First-principles data

At the DFT (PBEsol) level, a Zn substitutional on Mg (ZnMg) in CaMgIn (P4/nmm, #129) (1 in 16) shows a density of electronic states g(E) within roughly 0.4 eV on either side of the Fermi level of 0.514 states/eV per atom.

At the HISS level, a neutral Sn-on-Ti antisite defect (SnTi) in a sheet of SnTiO3 (30-atom cell) shows an E_vac − E_VBM of 6.5 eV.

According to r2SCAN meta-GGA, an Al substitutional on Ni (AlNi) (next to 4 Fe and 8 Ni) in FePtPdNi5 (P4/mmm, #123) (1 in 20) has an energy of substitution of -1.2 eV.

According to DFT (PBEsol), a MgCdZnTe3(010) slab (Imm2, #44) (8.9 Å film) has an electron affinity χ of 3.6 eV.

At the HSE06 hybrid DFT level, an Y2NO(11-20) slab (R-3m, #166) (10.2 Å film) shows a computed E_gap of 0.0 eV.

At the MGGAC level, the (10-10) surface of Sc6RuP2 (P-62m) (6.2 Å film) shows a workfunction of 2.9 eV.

At the r2SCAN meta-GGA level, a Ni substitutional on Pt (NiPt) in cubic Laves phase LaPt2 (1 in 16) shows a lattice parameter along the a axis of 7.793 angstrom, a mean distance between the dopant and its 6 nearest neighbours of 2.672 angstrom and a relative variation of the volume per atom of -1.003 %.

According to r2SCAN meta-GGA, a Cs2NiCl5(100) slab (I4mm, #107) (18.0 Å film) has a maximum local spin moment of 0.860 μ_B.

According to PET-OMat-S (machine-learned potential), a neutral N vacancy (site 2 of 5) in InAl5N5P (Cm) (36-atom cell, from the pure elements) has a formation energy E_f of 4.0 eV.

According to r2SCAN meta-GGA, a Ta3Pt4(110) slab (I4/mmm, #139) (4.7 Å film) has a computed E_gap of 0.0 eV.

At the HSE06 hybrid DFT level, a Pd substitutional on Rh (PdRh) (site 1 of 3) in Zr3MoRh2 (P-3m1, #164) (1 in 12) shows a density of electronic states g(E) within roughly 0.4 eV on either side of the Fermi level of 0.427 states/eV per atom.

According to HSEsol, a neutral B interstitial in PdCu4 (C2/m) (30-atom cell) has a density of electronic states g(E) within roughly 0.4 eV on either side of the Fermi level of 0.243 states/eV per atom.

At the HSE06 hybrid DFT level, a Sc5GeTe5(100) slab (C2/m, #12) (6.0 Å film) shows a computed E_gap of 0.0 eV.

At the r2SCAN+D3(BJ)-ATM level, a neutral Ca-on-Ba antisite defect (CaBa) (site 1 of 2) in 6H-Ba3CaRu2O9 (30-atom cell, from the pure elements) (remark: not the ground state) shows a formation energy E_f of 0.8 eV.

According to SOGGA, a Mg2Y3In(10-10) slab (P-3m1, #164) (9.1 Å film) has a surface formation energy of 1.3 J/m^2.

At the HSE06 hybrid DFT level, a RhCu5(10-10) slab (R32, #155) (7.6 Å film) shows a density of electronic states g(E) within roughly 0.2 eV on either side of the Fermi level of 0.273 states/eV per atom.

According to DFT (PBEsol), the (110) surface of HfGe (Cmcm) (10.4 Å film) has a density of electronic states g(E) within roughly 0.2 eV on either side of the Fermi level of 0.659 states/eV per atom.

According to SCAN, a neutral Al vacancy defect (VAl) (site 4 of 6) in ordered AlAs0.375Sb0.625 (Pm, #6) (64-atom cell) (remark: doubtful: the moment doesn't fit the electron count, so bands are partly filled on this k-mesh) has a computed maximum bandgap in the neighbourhood of the Fermi energy of 0.724 eV and a computed energy gap between occupied and unoccupied states of 0.000 eV.

At the rigid-ion Morse (force field) level, ordered Sr0.75Ca0.25O (Pm-3m, #221) shows an arithmetic mean of the Voigt and Reuss shear moduli of 45.56 GPa, a VRH-averaged elastic modulus E of 115.5 GPa, an elastic tensor component C11 of 186.3 GPa, an elastic tensor component C12 of 31.48 GPa, an elastic tensor component C44 of 31.47 GPa and a Poisson's ratio (Voigt–Reuss–Hill average) of 0.268.

According to HSE12s, TaWN (P4/nmm, #129) has a density of electronic states g(E) within roughly 0.2 eV on either side of the Fermi level of 0.226 states/eV per atom.

At the vdW-DF-C09 level, the (110) surface of HfTi3C2N2 (P4mm) (4.4 Å film) shows a workfunction of 3.0 eV.

According to TASK, a Pb3Sn2S2Te3(010) slab (Cm, #8) (8.7 Å film) has an E_vac − E_VBM of 4.5 eV.

According to DFT (PBEsol), Bi2OS2 (C2/m, #12) has a cell volume per atom of 23 Å^3/atom.

According to PET-OMAD-S (machine-learned potential), Sc2PBi (R3m, #160) (remark: without LO-TO splitting) has a top zone-centre optical mode of 341 cm⁻¹.